DFT results

Compound, Space group, Case, Theory, Remark, Result
rhombohedral LiGaMn2O6, R3, "neutral O monovacancy (V_O) (site 1 of 2), 40 atoms/cell", GAM, -, total spin magnetic moment of the cell 26 μB; maximum atom-resolved spin moment 3.569 μB
AlBiO4, Cmmm, "neutral Al-on-Bi antisite, 24-atom cell", PBEsol+D3(BJ), "doubtful: the moment doesn't fit the electron count, so bands are partly filled on this k-mesh", total spin magnetic moment of the cell 1.788 μB; maximum atom-resolved spin moment 0.605 μB
delafossite copper(I) aluminate, R-3m, "substitutional Co impurity at the Cu site (Co_Cu), 1 of 16 replaced", MS1, -, total spin magnetic moment of the cell 2 μB; maximum atom-resolved spin moment 1.950 μB
monoclinic Na4AgCl5, C2/m, "substitutional Te impurity at the Cl site (Te_Cl) (site 2 of 3), 1 of 15 replaced", LAK, -, total spin magnetic moment of the cell 1 μB; maximum atom-resolved spin moment 0.449 μB
HfAuAl, F-43m, "neutral Al-on-Au antisite, 48-atom cell", DD-RSH-CAM, doubtful, total spin magnetic moment of the cell 2 μB
orthorhombic GeAl2O4, Ama2, "neutral Ge monovacancy (V_Ge), 42 atoms/cell", PBEsol, -, total spin magnetic moment of the cell 0.000 μB; maximum atom-resolved spin moment 0.169 μB
tetragonal SrTiO3, I4/mcm, "Re substituting for Sr, 1 in 8", PBEsol+SOC, "doubtful: the moment doesn't fit the electron count, so bands are partly filled on this k-mesh", total spin magnetic moment of the cell 2.449 μB; maximum atom-resolved spin moment 1.687 μB; maximum magnitude of the site-projected orbital moment 0.663 μB
orthorhombic zinc silicon nitride, Pna21, "substitutional Cu impurity at the Zn site (Cu_Zn), 1 of 8 replaced", vdW-DF-C09, -, total spin magnetic moment of the cell 1 μB; maximum atom-resolved spin moment 0.454 μB
hexagonal Ca3NSb, P63/mmc, "substitutional Sn impurity at the Sb site (Sn_Sb), 1 of 6 replaced", r2SCAN, doubtful, total spin magnetic moment of the cell 0.122 μB; maximum atom-resolved spin moment 0.016 μB
monoclinic Cu2ZnSnO4, C2/m, "neutral Sn monovacancy (V_Sn), 32 atoms/cell", r2SCAN, doubtful, total spin magnetic moment of the cell 4 μB
monoclinic Al6P3As2Sb, Cm, "substitutional Hg impurity at the Al site (Hg_Al) (site 4 of 6), 1 of 36 replaced", OFR2, "doubtful: the moment doesn't fit the electron count, so bands are partly filled on this k-mesh", total spin magnetic moment of the cell 0.532 μB; maximum atom-resolved spin moment 0.046 μB
orthorhombic magnesium metasilicate perovskite, -, "substitutional H impurity at the O site (H_O) (4-fold site), 1 of 24 replaced", LDA, -, total spin magnetic moment of the cell 0.999 μB; maximum atom-resolved spin moment 0.158 μB
wurtz-stannite copper zinc silicon sulfide, -, "substitutional Fe impurity at the Zn site (Fe_Zn), 1 of 4 replaced", r2SCAN+rVV10, -, total spin magnetic moment of the cell 4 μB; maximum atom-resolved spin moment 3.283 μB
tetragonal Mg2AuGaSe4, I-42m, "neutral Ga monovacancy (V_Ga), 32 atoms/cell", MGGAC, "doubtful: the moment doesn't fit the electron count, so bands are partly filled on this k-mesh", total spin magnetic moment of the cell 1.606 μB; maximum atom-resolved spin moment 0.182 μB
rhombohedral ZnBi2MnO6, R3, "neutral Bi monovacancy (V_Bi) (site 2 of 2), 30 atoms/cell", PBEsol+U, -, total spin magnetic moment of the cell 6.002 μB; maximum atom-resolved spin moment 3.053 μB
La3MnGaS7, P63, "neutral H interstitial, 24-atom cell", r2SCAN+rVV10, not the ground state, total spin magnetic moment of the cell 9 μB; maximum atom-resolved spin moment 4.196 μB